t-Hf$_{0.5}$Zr$_{0.5}$O$_2$ (001) slab in vacuum (P42/nmc, 6 cation layers), planes indexed in a 3.6 × 3.6 × 5.2 Å lattice, alternating hafnium and zirconium planes, NH replacing oxygen at 2 site(s) per 26 Å² on each face by HSE06 on r2SCAN+rVV10 geometries (remark: not checked against measurements; the bare film is only metastable; it may have no barrier to the lower form; sensitive to the arrangement of H; only metastable) -> ionization energy shift with respect to the bare film (referenced to the bulk band edge, average of both faces) -1.84 eV
unsupported 8-cation-layer (011) slab cleaved from ferroelectric o-ZrO$_2$ (Pca21), polar direction c, strained -1.5% along both in-plane directions, compensating ions added per 37 Å² cell: 1 OH⁻ on the positive side, 1 H⁺ on the negative side by HSE06 on r2SCAN+rVV10 geometries (remark: not checked against measurements; the bare film is only metastable; sensitive to the arrangement of H) -> ionization energy shift with respect to the bare film (referenced to the bulk band edge, average of both faces) 0.23 eV